Calculated properties

rev-vdW-DF2//r2SCAN+rVV10 run on otherwise hydrogen-covered silicon (001)-(2×1) surface with SB steps in the rebonded configuration, reaction Si2Cl6(g) → Si2Cl5* + Cl* (dissociative adsorption) at two neighbouring rebonded atoms at a step's foot (bare Si and bare Si), slab model with a 4.73 nm² lateral cell (remark: r2SCAN+rVV10 missed its lab check on barriers; a higher saddle may lie on the way; the saddle covers only part of the step) finished: activation barrier (from the adsorbed state) = 0.75 eV, transition-state energy (relative to the separated reactants) = -0.74 eV, reverse barrier = 2.16 eV, overall barrier (largest rise from any state to a later one) = 0.75 eV